DFT results

HISS gives an O vacancy with added H and F near the interface of SiO2 on Si(001) (model 2) (0.8 Å into the Si from interface 1) (remark: one site in one model; shallow levels aren't counted) a most stable charge state over the full Si bandgap of 0.00 e.